| compound | method | remark | E$_c$(film) - E$_c$(substrate) [eV] |
|---|---|---|---|
| tetragonal CuInS$_2$(110)/cubic AlP(110) interface | r²SCAN+rVV10 | this method missed its lab check | -0.83 |